{"formula": "LiFeAlTe4", "sg": "Pc", "xc": "r2SCAN", "mean atomic volume [A^3/atom]": 30}
{"formula": "ZnI2", "sg": "P-4m2", "xc": "r2SCAN", "mean atomic volume [A^3/atom]": 38}